Simulation summary

[HSE06] Ge1 Hf6 Sn2(10-10) surface (No. 189), 19.6 Å thick: vacuum work function = 3.98 eV
[r²SCAN+D3(BJ)] Pt3S2Se2Te2 (C2/m), neutral Pt interstitial, 27-atom cell: maximum host-atom displacement Δr_max = 0.352 Å